compound & case & theory & remark & enthalpy change of the reaction at 298 K [kJ/mol] \\
\hline
gas-phase reaction Ru(iPr-amd)2(CO)2 + H2 → RuH(iPr-amd)(CO)2 + HiPr-amd & iPr-amd: N,N'-diisopropylacetamidinato & r²SCAN-D4//PBE0-D3(BJ) & not checked against measurements & 70.1 \\